{"formula": "Cs2H6Si", "sg": "Fm-3m, No. 225", "xc": "BLYP", "formation energy from the elements [eV per atom]": -0.20}